Task: estimate the HSE06 ΔSCF on r2SCAN+rVV10 geometries result for a Sc atom (bonded to 11 C, and to O of the surface) of intact adsorbed ScCp3 on α-cristobalite SiO2(101) with 4.9 single silanols per nm² (coverage 0.61 per nm²) (remark: not checked against measurements; partly dissociated, with a bond stretched by over 18%; less sure for a transition metal in a compound).
Answer: core-level Sc 2p3/2 binding-energy shift (relative to Sc bonded to 15 C in gaseous ScCp3) -0.65 eV